Simulation summary

Formula, Space group, System, Method, Result
MoCoTa, "Imma, no. 74", "(1,1) superlattice", HISS, electronic DOS in a window of about ±0.4 eV centered on the Fermi energy 0.630 states/eV per atom
Ga2SeS, P63mc, -, r2SCAN+D3(BJ), effective mass of electrons 0.47 m0